* Y₃Rh₇Si₄ (yttrium rhodium silicide) (space group C2/m): r2SCAN unscreened Drude plasma energy 2.47 eV, minimum unscreened plasma energy over polarizations 1.90 eV, lowest plasmon energy 17.78 eV, plasmonic FOM (−Re ε/Im ε) at 633 nm 0.01, solar-weighted absorptance of an optically thick sample 42 %, luminous transmittance T_lum for a 10 nm thin film 21 %
* MoNiGe (molybdenum nickel germanide) (space group Pnma): r2SCAN reflectivity (450 nm) 50 %, reflectivity (550 nm) 54 %, reflectivity (633 nm) 56 %, reflectivity (650 nm) 55 %
* Fr₃B₁₂H₁₂Br (space group R3̄m): r2SCAN ⟨V_Bader⟩(Fr) 43.1 Å^3, ⟨V_Bader⟩(B) 6.8 Å^3, ⟨V_Bader⟩(H) 11.5 Å^3, ⟨V_Bader⟩(Br) 44.8 Å^3
* Ba₂Zn₄Ge₃Bi (space group P4̄m2): r2SCAN N(E_F) including spin-orbit coupling 0.19 per eV per atom
* Co₄RuAl₅ intermetallic (space group P4/mmm): r2SCAN Co 3d partial density of states at the Fermi level per eV per Co atom 0.27, Ru 4d partial density of states at the Fermi level per eV per Ru atom 0.60, Al 3p partial density of states at the Fermi level per eV per Al atom 0.095
* Mo₁₂AlGe₃ (molybdenum aluminum germanide) (space group Pmmm): r2SCAN E_form -0.2 eV atom⁻¹
* ordered CsBr₀.₂₅Cl₀.₇₅ (space group Cmmm): r²SCAN+rVV10 hole effective mass along the c axis 4.1 m₀, hole effective mass along b 5.7 m₀, hole effective mass along a 5.9 m₀
* Mg₈ZnIn₅ intermetallic (space group I4̄): r2SCAN intraband plasma frequency 5.06 eV, RMS Fermi velocity 7.66 ×10⁵ m/s, ρλ 15.9 ×10⁻¹⁶ Ω m², smallest intraband plasma frequency 4.97 eV, Drude plasma energy (maximum over directions) 5.10 eV, product of bulk resistivity and mean free path (ρ_0λ) along the optimal axis 15.4 ×10⁻¹⁶ Ω m²
* Li₅MoO₅ (lithium molybdenum oxide) (space group C2/m): r²SCAN+U shifted to the HSE06 gap theoretical onset energy in excess of the band gap E_g 0.47 eV, direct absorption onset at α = 10 μm⁻¹ 3.27 eV, linear absorption coefficient (direct transitions, 589 nm) 1.8 per μm, η_max of an ideal 0.5 μm thick solar cell (direct transitions only) 13.6 %
* CsCu₄S₃ (cesium copper sulfide) (space group P4/mmm): r2SCAN CIELAB lightness L* 53, color coordinate a* -6, yellowness (b*) 5, CIELAB chroma C* 8
* Ti8Mo2Fe (space group C2/m): r2SCAN Ti 3d orbital occupancy per atom 2.9, mean energy of the filled titanium 3d states measured from the Fermi level -1.53 eV, Mo 4d orbital occupancy per atom 5.5, mean energy of the filled molybdenum 4d states measured from the Fermi level -1.87 eV, Fe 3d orbital occupancy per atom 6.9, mean energy of the filled iron 3d states measured from the Fermi level -2.04 eV
* MnF3 (space group Pbam): r²SCAN+U ⟨μ_spin(Mn)⟩ including induced moments 4 μ_B
* Sc₂O₂Se (space group P3̄m1): r2SCAN shear modulus G 76.7 GPa, modulus of elasticity 194 GPa, Poisson's coefficient ν 0.26, density 4.66 g/cm3, bulk modulus 137 GPa, elastic anisotropy (universal index) 0.23
* PtSi (platinum monosilicide) (space group Cmcm): r2SCAN volume-normalised absorption cross-section of a small spherical particle in water over 400–700 nm 11 μm²/μm³, volume-normalised absorption cross-section of a small spherical particle in water over 700–1350 nm 6.3 μm²/μm³
* Zr₂AsTe (space group P6₃/mmc): r2SCAN elastic constant C11 150 GPa, elastic constant C12 70.8 GPa, elastic constant C13 78.2 GPa, elastic constant C33 161 GPa, elastic constant C44 81.2 GPa
* Ca₄LaS₅ (calcium lanthanum sulfide) (space group I4/mmm): r2SCAN K_0 66 GPa
* BiGaO3 (space group R-3): r²SCAN+rVV10 elastic constant C11 195 GPa, elastic constant C12 74.4 GPa, elastic constant C13 28.2 GPa, elastic constant C33 26.9 GPa, elastic constant C44 26.2 GPa, elastic constant C14 7.2 GPa
* Co₂O₅P (space group C2/c): r²SCAN+U bandgap pressure coefficient α_P -5.0 meV/GPa, theoretical band gap volume deformation potential 0.76 eV, theoretical volume deformation potential of the minimum direct band gap 0.76 eV, volume scaling exponent of the magnetic moment 0.06, bulk modulus 153 GPa
* Dy₂Mn₃Cu₉P₇ (dysprosium manganese copper phosphide) (space group P6̄): r2SCAN DOS at the Fermi level 0.065 per eV per atom
* K3MoF8 (space group C2/c): r²SCAN+U magnetization 0.062 T
* C₄H₃NO₃ (space group P2₁/c): r²SCAN+rVV10 shear modulus G 7.2 GPa, modulus of elasticity 19.4 GPa, Poisson's coefficient ν 0.34, density 1.80 g/cm3, bulk modulus 19.5 GPa, elastic anisotropy (universal index) 4.0
* LiSr₄Tl₃ intermetallic (space group R3̄m): r2SCAN average Bader charge of Li 0.82 e, average Bader charge of Sr 1.25 e, average Bader charge of Tl -1.94 e
* Tl₂CuPa₂S₆ (thallium copper protactinium sulfide) (space group C2/m): r²SCAN+rVV10 V/N 28 Å^3/atom
* FeGeF6 (space group P-1): r²SCAN+U Pugh's ratio B/G 1.38, longitudinal elastic wave velocity (v_l) 3.88 km/s, transverse sound velocity 2.36 km/s, mean sound velocity v_m 2.61 km/s, Θ_D 337 K, minimum phonon thermal conductivity 0.90 W/m·K